Computed values

With r2SCAN, we obtain for rhombohedral MgIn2N2 (R-3m) a lattice contribution to the thermal conductivity at room temperature, maximized over direction (Boltzmann equation, r2SCAN functional) of 9.87 W m⁻¹ K⁻¹ and a relative increase in r²SCAN κ_lat at room temperature on removing phonon-isotope scattering of 0.27 %.